RPBE//rev-vdW-DF2 predicts that the reaction Al(Me-amd)(C2H5)* → Al(C2H5)* + Me-amd* on Al/Cu-terminated η2-CuAl(001) (axes b < c < a) (Me-amd: N,N'-dimethylacetamidinate) (remark: this method puts whole depositions too far uphill) has a reaction energy (each species adsorbed separately) of -0.02 eV.
r²SCAN+rVV10//rev-vdW-DF2 gives the reaction SiH3Cl* → SiH3* + Cl* on Si-terminated CoSi2(111) precovered with 0.7 iPr-dad per nm² (1.49 nm² cell, iPr-dad: 1,4-diisopropyl-1,4-diazabutadiene) (remark: not checked against measurements) a reaction energy (each species adsorbed separately) of -1.04 eV.
rev-vdW-DF2 on r²SCAN+rVV10 geometries gives the reaction Ge-O + NH3 → Ge-NH2 + H-O of one molecule with one Ge-O bond in GeO2 glass (for one representative 1.77 Å Ge–O bond, attacked Ge coordinated by 4 O, leaving O by 2 Ge, Ge–O–Ge angle 113°) (remark: the same calculation in r2SCAN+rVV10 missed its lab check on reaction energies; a learned potential made the glass; other bonds change too; the attacked bond doesn't fully break) a reaction energy (from the free gas and the empty glass, negative if favourable) of 0.28 eV.
RPBE//r²SCAN+rVV10 predicts that the reaction O-H* + (O)2ZrCl2* → (O)3ZrCl* + HCl (later ligand exchange; following O-H* + ZrCl4 → O-ZrCl3* + HCl and then O-H* + O-ZrCl3* → (O)2ZrCl2* + HCl; the grafted Zr is bonded to two O and one OH of the surface) on hydroxylated α-Al2O3(0001) with 15.3 bridging OH/nm² (1.37 nm² supercell) (remark: not checked against measurements; other bonds change too) has a reaction energy (to the separated products) of 0.93 eV.